Simulation summary

Interstitial Co in monoclinic ZrO2 (P21/c) was studied in r2SCAN with HSE06 band edges, where its emission FWHM at room temperature for hole capture in charge state +1 equals 0.68 eV. Within r2SCAN with HSE06 band edges, a Si_{Sb} center in Ca2ScSbO6 (No. 14) (remark: further charges may be stable) is found to have a FWHM at room temperature of the luminescence from electron capture by a centre of charge 0 of 0.74 eV. Interstitial H in SrSc2(SeO3)4 (P-1) was studied in r2SCAN with HSE06 band edges, where its emission FWHM at room temperature for hole capture in charge state -1 equals 0.73 eV. Within DD-RSH-CAM, Nb on Zr's site in Zr3GeO8 (I-42m) (site 2a at 0 0 0) is found to have an emission FWHM at room temperature for hole capture in charge state 0 of 0.64 eV.